Calculated properties

rhombohedral Pb3HgTe4 (space group R-3m, #166) by DFT-HSE06 -> computed band-gap energy 0.4 eV
cubic Na4HF3 (space group Pm-3m, #221) by B1WC -> computed band-gap energy 6.6 eV
orthorhombic BaAg2Pd (space group Cmcm, #63), +1.6% biaxial strain in the (100) plane by DFT-HSE06 -> computed band-gap energy 0.0 eV
cubic ScIr2Hf (space group Fm-3m, #225) by HSEsol -> computed band-gap energy 0.0 eV
ScPt2Sn (space group Cmcm) by HSE03 -> computed band-gap energy 0.0 eV
YCoIn5 (space group P4/mmm), +2.4% uniaxial strain along [001] by TM -> computed band-gap energy 0.0 eV
monoclinic CuGe2As3 (space group Cc, #9), at 1.5 GPa by DFT-HSE06 -> computed band-gap energy 0.2 eV
tetragonal Ba2AgSbO6 (space group I4/m, #87), -1.2% uniaxial strain along [001] by revTPSS -> computed band-gap energy 1.0 eV